Computed values

Within LAK on r²SCAN geometries, an In atom (bonded to 6 O; to 5 O without the defect; 2.70 Å from the defect) at interstitial H (charge -1; as a hydroxyl; nearest metals Zn at 2.5 Å, Ga at 2.7 Å, In at 2.7 Å, Zn at 2.7 Å and In at 2.9 Å) in amorphous In-Ga-Zn oxide (In:Ga:Zn = 3:1:1) (remark: such values missed their lab check, which had only other elements; a learned potential made the glass; it may ionize in a larger cell; metals trap two of the electrons, and in HSE06 such forms are almost never as stable as charge +1) is found to have a quadrupole coupling C_Q of ¹¹⁵In of 123 MHz.
Within r2SCAN, an In atom (bonded to 5 O; to 6 O without the defect; 2.43 Å from the defect) at an O vacancy (charge 0; the missing O was bonded to 2 In, 1 Ga and 1 Zn; nearest metals Zn at 1.7 Å, Ga at 1.7 Å, In at 2.4 Å, In at 2.4 Å and Ga at 3.3 Å) in non-crystalline In–Ga–Zn oxide with [In]:[Ga]:[Zn] = 4:1:1 (remark: such values missed their lab check, which had only other elements; a learned potential made the glass) is found to have a quadrupole coupling C_Q of ¹¹⁵In of 170 MHz and a field-gradient asymmetry η of 0.81.